Within rev-vdW-DF2, Zr₂PdZn [P4/mmm] is found to have a heat of formation of -0.47 eV/atom. Within rVV10, K₂YO₆I [Fm-3m] (remark: doubtful) is found to have a mh* (harmonic average over directions) of 1.800 mₑ. NiCu [Pm-3m] was studied in EAM (force field) (remark: without LO-TO splitting), where its highest-frequency Γ mode without LO–TO splitting equals 236 cm-1. InGaPAs [P2221] was studied in PET-OMAD-S (machine-learned potential), where its heat of formation equals -0.25 eV/atom. Within r²SCAN, MgPSe [Pmn2₁] is found to have a computed bandgap of 0.00 eV. Zr3Ga [Pm-3m] (on the lattice of Zr3Sn) was studied in MS2, where its density of states within about 0.2 eV of the Fermi energy equals 0.806 states/eV per atom and its average electron speed at the Fermi level equals 3.249 10⁵ m/s. Within r²SCAN, In₂Ga₂P₃As [R3m] is found to have a computed bandgap of 0.94 eV. LaFeGa₅ [P4/mmm] was studied in vdW-DF-cx (remark: not the ground state; doubtful), where its density of states within about 0.2 eV of the Fermi energy equals 0.490 states/eV per atom.